Simulation summary

DFT (LDA) gives the (0 1 0) face of CoNiSi₂ [Pmc2₁] (5.8 Å film) (remark: doubtful: it includes the strain energy of another functional's geometry) a surface energy per unit area of 3.41 J/m².